formula & case & theory & remark & migration energy of the Cl–vacancy pair on Ir sites along [-101] [eV] & migration energy of the Cl–vacancy pair on Ir sites along [1-21] [eV] \\
\hline
Cl diffusion along the coherent interface of Ir(111) with Ru(0001) & matched at 1:1 surface cells, rotated by 0°, Ru strained by 0.5% and 0.5% & DFT (r2SCAN) & this method missed its lab check; an idealized interface & 3.15 & 3.15 \\